{"formula": "Hg2SSe", "sg": "No. 38", "case": "on the lattice of Pb2SSe", "xc": "r²SCAN+rVV10", "remark": "doubtful", "average DOS within approximately ±0.2 eV of the Fermi level [states/eV per atom]": 0.147}